Simulation summary

| compound | space group | functional | result |
|---|---|---|---|
| As2 In1 Te3 Y6 | C2/m, #12 | r2SCAN+rVV10 | electric field gradient Vzz at In 10.7 ×10²¹ V/m²; asymmetry parameter of the electric field gradient at In 0.18; absolute value of the nuclear quadrupole coupling constant of indium 200 MHz; highest In NQR frequency 33.3 MHz; electric field gradient Vzz at As 1.21 ×10²¹ V/m²; asymmetry parameter of the electric field gradient at As 0.40 |
| CuNiSbSe3 | P212121 | r2SCAN | electric field gradient Vzz at Cu 2.34 ×10²¹ V/m²; asymmetry parameter of the electric field gradient at Cu 0.26; absolute value of the nuclear quadrupole coupling constant of copper 12.4 MHz; highest Cu NQR frequency 6.28 MHz; electric field gradient Vzz at Ni -8.47 ×10²¹ V/m²; asymmetry parameter of the electric field gradient at Ni 0.23 |
| Pr6Fe13Tl intermetallic | I4/mcm, #140 | r2SCAN | electric field gradient Vzz at Tl -8.80 ×10²¹ V/m²; asymmetry parameter of the electric field gradient at Tl 0.00 |
| K2RhPu3O12 | P1 | r2SCAN+U | electric field gradient Vzz at Rh 2.72 ×10²¹ V/m²; asymmetry parameter of the electric field gradient at Rh 0.30 |
| Y3Mg3Cu2Au intermetallic | P-62m, #189 | r2SCAN | electric field gradient Vzz at Cu 2.54 ×10²¹ V/m²; asymmetry parameter of the electric field gradient at Cu 0.00; absolute value of the nuclear quadrupole coupling constant of copper 13.5 MHz; highest Cu NQR frequency 6.76 MHz |
| Sc3Rh2IrSn3 | P-62m | r2SCAN | electric field gradient Vzz at Sn 13.7 ×10²¹ V/m²; asymmetry parameter of the electric field gradient at Sn 0.44 |
| Yb3Ni intermetallic | Pnma, #62 | r2SCAN | electric field gradient Vzz at Ni 2.98 ×10²¹ V/m²; asymmetry parameter of the electric field gradient at Ni 0.93; absolute value of the nuclear quadrupole coupling constant of nickel 11.7 MHz; highest Ni NQR frequency 6.63 MHz |
| Pd9AgSb2 (palladium silver antimonide) | P4/mmm, #123 | r2SCAN | electric field gradient Vzz at Ag 1.01 ×10²¹ V/m²; asymmetry parameter of the electric field gradient at Ag 0.00; electric field gradient Vzz at Sb -2.50 ×10²¹ V/m²; asymmetry parameter of the electric field gradient at Sb 0.00; absolute value of the nuclear quadrupole coupling constant of antimony 32.9 MHz; highest Sb NQR frequency 9.86 MHz |
| Br4 F1 Np1 | I4/m, #87 | r2SCAN+rVV10 | electric field gradient Vzz at Br 14.5 ×10²¹ V/m²; asymmetry parameter of the electric field gradient at Br 0.22; absolute value of the nuclear quadrupole coupling constant of bromine 108 MHz; highest Br NQR frequency 54.5 MHz; electric field gradient Vzz at F 6.17 ×10²¹ V/m²; asymmetry parameter of the electric field gradient at F 0.00 |
| LaY2GaC (lanthanum yttrium gallium carbide) | P4/mmm, #123 | r2SCAN | electric field gradient Vzz at La -29.8 ×10²¹ V/m²; asymmetry parameter of the electric field gradient at La 0.00; absolute value of the nuclear quadrupole coupling constant of lanthanum 149 MHz; highest La NQR frequency 31.8 MHz; electric field gradient Vzz at Y -24.5 ×10²¹ V/m²; asymmetry parameter of the electric field gradient at Y 0.08 |
| PbUF7 (lead uranium fluoride) | P-1, #2 | r2SCAN+rVV10 | electric field gradient Vzz at Pb -25.0 ×10²¹ V/m²; asymmetry parameter of the electric field gradient at Pb 0.59 |
| LaMg3Cu8 | R3m | r2SCAN | electric field gradient Vzz at La -2.52 ×10²¹ V/m²; asymmetry parameter of the electric field gradient at La 0.00; absolute value of the nuclear quadrupole coupling constant of lanthanum 12.6 MHz; highest La NQR frequency 2.69 MHz |
| La2FePt3Si4 (lanthanum iron platinum silicide) | P-4m2, #115 | r2SCAN | electric field gradient Vzz at La 3.71 ×10²¹ V/m²; asymmetry parameter of the electric field gradient at La 0.40; absolute value of the nuclear quadrupole coupling constant of lanthanum 18.5 MHz; highest La NQR frequency 3.89 MHz; electric field gradient Vzz at Fe -3.46 ×10²¹ V/m²; asymmetry parameter of the electric field gradient at Fe 0.00 |
| LaMn2Si3 (lanthanum manganese silicide) | Cmcm, #63 | r2SCAN | electric field gradient Vzz at La -10.3 ×10²¹ V/m²; asymmetry parameter of the electric field gradient at La 0.59; absolute value of the nuclear quadrupole coupling constant of lanthanum 51.3 MHz; highest La NQR frequency 10.6 MHz; electric field gradient Vzz at Mn -4.26 ×10²¹ V/m²; asymmetry parameter of the electric field gradient at Mn 0.45 |
| LaMg2Zn4 intermetallic | I4/mmm, #139 | r2SCAN | electric field gradient Vzz at La 1.83 ×10²¹ V/m²; asymmetry parameter of the electric field gradient at La 0.00; absolute value of the nuclear quadrupole coupling constant of lanthanum 9.11 MHz; highest La NQR frequency 1.95 MHz; electric field gradient Vzz at Mg -0.03 ×10²¹ V/m²; electric field gradient Vzz at Zn -2.10 ×10²¹ V/m² |
| MnSnO3 (manganese tin oxide) | R-3c, #167 | r2SCAN+U | electric field gradient Vzz at Mn 11.7 ×10²¹ V/m²; asymmetry parameter of the electric field gradient at Mn 0.00; absolute value of the nuclear quadrupole coupling constant of manganese 93.3 MHz; highest Mn NQR frequency 28.0 MHz; electric field gradient Vzz at Sn 0.82 ×10²¹ V/m²; asymmetry parameter of the electric field gradient at Sn 0.00 |